DFT results

Q: What does PBE+SOC give for In3GaP3Sb in Pmm2 (+3.38% shear strain between [001] and [100])?
A: The computed band gap is 0.00 eV.

Q: What does DFT-LDA give for MgHfBi2 intermetallic in R-3m?
A: The atomic volume is 25.9 Å^3/atom.